DFT results

Compound  Symmetry  System  Theory  Remark  Result
Al1 Po2 Tl1  I4/mcm  -  PET-MAD-S 1.6 (machine-learned potential)  -  shear modulus (VRH average) 11.29 GPa; Hill-averaged Young's modulus 29.10 GPa; stiffness matrix element C11 30.06 GPa; stiffness matrix element C12 16.30 GPa; stiffness matrix element C13 16.23 GPa; stiffness matrix element C33 56.88 GPa
H6 Li4 Os1  R-3c  Ru incorporated on the Os sublattice, 1 in 4  HSE06  -  calculated maximum bandgap in the neighbourhood of the Fermi energy 3.925 eV; calculated energy separation between the highest filled and lowest empty states 3.925 eV
Zr2ZnC  -  (001) film, about 9 Å thick (on the ordered crystal's own axes), with Li for the outermost Zn  SG4  -  density of states within about 0.2 eV of the Fermi energy 0.834 states/eV per atom
La1 Na5 O16 W4  I4_1/a  Cd incorporated on the Na sublattice (6-fold site), 1 in 10  BEEF-vdW  -  calculated maximum bandgap in the neighbourhood of the Fermi energy 3.357 eV; calculated energy separation between the highest filled and lowest empty states 0.418 eV
Ba6Au3SbAs2  Immm  -  r2SCAN  -  shear modulus (VRH average) 21.12 GPa; Hill-averaged Young's modulus 53.28 GPa; mixing energy relative to Ba2AuSb and Ba2AuAs in the Fm-3m structure 0.883 meV per atom; Poisson's ratio from the Hill-averaged bulk and shear moduli 0.261; polycrystalline P-wave velocity 3.034 km s⁻¹; transverse acoustic velocity vT in polycrystalline form 1.725 km s⁻¹
Au3 In4 Mg4 Pd1 Zr4  P-43m  -  r2SCAN  -  V/N 20.0 Å3/atom
Ca2 Pd9 Zr1  P4/mmm  neutral vacancy on the Ca sublattice, 24-atom cell  r2SCAN  -  average outward relaxation of the first-neighbor shell around the defect -0.080 Å; largest displacement magnitude among host-lattice atoms 0.145 Å
K2OsBr6  C2/m  (001) surface, 11.9 Å film  HSE12  doubtful: it includes the strain energy of another functional's geometry  E_surf 0.05 J m⁻²
Ti3W  Cmcm  neutral Ti vacancy (14-fold site), 32-atom cell  BEEF-vdW  -  density of states within about 0.4 eV of the Fermi energy 1.531 states/eV per atom
Ce2 F4 Se1  R-3m  -  PBEsol  -  highest spin moment of any atom 0.909 Bohr magnetons
Ta6Nb5  C2/m  (001) surface, 18.5 Å film  r2SCAN  -  average nearest-neighbor distance 2.759 Å; height difference between the highest and lowest nuclei in the film 17.33 Å; minimum nearest-neighbour distance 2.551 Å
Ag1 Cr4 S8 Zn1  F-43m  vanadium incorporated on the Cr sublattice, 12.5% V  PBEsol  -  lattice parameter along the a axis 9.932 Å; ⟨dNN⟩ (dopant site, 6-fold coordination) 2.382 Å; per-atom volume change ΔV/V0 0.137 %
C1 Ta1 Ti1 Zn1  -  (11-20)-oriented film, about 9 Å thick (on the ordered crystal's own axes)  HSE12s+SOC  -  density of states within about 0.2 eV of the Fermi energy 0.404 states/eV per atom
(010) Al5 Au1 Ir1 La1 surface  Imm2  11.0 Å film  BLYP  -  density of states within about 0.2 eV of the Fermi energy 0.423 states/eV per atom
O4 Sb1 Sc1  I4_1md  -  r2SCAN  -  calculated maximum bandgap in the neighbourhood of the Fermi energy 1.867 eV; calculated energy separation between the highest filled and lowest empty states 1.867 eV
(010) Cd4 Hg1 S3 Te2 surface  Cm  4.3 Å film  r2SCAN+D4  -  ionization energy 5.83 eV
(100) F8 Ni1 Pd2 surface  C2/m  13.4 Å film  r2SCAN  not the ground state  calculated band gap Eg 0.00 eV
Ag2 Mn1 Sb1 Se4  Pmn2_1  -  PBEsol+DMFT  -  largest local d moment surviving at long times in the paramagnet 4.378 Bohr magnetons; largest instantaneous d-shell moment m_inst 4.435 Bohr magnetons
As1 Br6 Cd1 Tl1  P312  -  PBEsol  -  reciprocal of the direction-averaged inverse hole effective mass 1.574 m_0; shear modulus (VRH average) 6.32 GPa; Hill-averaged Young's modulus 16.91 GPa; stiffness matrix element C11 33.55 GPa; stiffness matrix element C12 18.23 GPa
Co1 Ga5 Sm1  P4/mmm  -  PBEsol  not the ground state  density of states within about 0.4 eV of the Fermi energy 1.269 states/eV per atom; near-EF spin polarization 73.70 %; highest spin moment of any atom 5.416 Bohr magnetons
Fe5 S4  I4/m  -  MACE-MPA-0 (machine-learned potential)  -  bulk modulus K 78 GPa
(001) Cu8 Sn1 surface  I4/mmm  3.7 Å film  PBEsol  -  vacuum work function 4.58 eV
Ga1 Mg1 Ni2  -  (110)-oriented film, about 8 Å thick  HSE06  -  vacuum work function 4.24 eV
alpha-thorium tetrachloride  -  -  HSE06  -  calculated minimum direct band gap 5.420 eV
(11-20) Cd1 Hg3 Se2 Te2 surface  R3m  4.5 Å film  HSE06  doubtful: it includes the strain energy of another functional's geometry  E_surf 0.11 J m⁻²
Hg1 S3 Zn2  R3m  Mg incorporated on the Zn sublattice (site 1 of 2), 1 in 8  r2SCAN  -  calculated maximum bandgap in the neighbourhood of the Fermi energy 1.195 eV; calculated energy separation between the highest filled and lowest empty states 1.195 eV
ζ-Cu10Sn3  P6_3/m  Bi incorporated on the Sn sublattice, 1 in 6  r2SCAN  -  substitutional energy 1.08 eV
Ga3 La1 Mg4  P4/mmm  neutral vacancy on the Ga sublattice (8-fold site), 32-atom cell, from the pure elements  r2SCAN  doubtful  E_f 1.44 eV
Se2 Te4 W3  P-6m2  neutral vacancy on the W sublattice (next to 6 Se), 36-atom cell, from the pure elements  r2SCAN  doubtful: it includes the strain energy of another functional's geometry  E_f 4.46 eV
C1 Hf1 N2 Ti2  P-3m1  S incorporated on the N sublattice (site 3 of 3), 1 in 16  HISS  -  density of states within about 0.4 eV of the Fermi energy 0.262 states/eV per atom
Al4 Ir1 Rh1  -  (010)-oriented film, about 7 Å thick (on the ordered crystal's own axes), with Ni for the outermost Al  r2SCAN  -  magnetic moment 0.26 μB/atom
Ca4GaP  P4/mmm  -  HSE12  -  bulk modulus K 36 GPa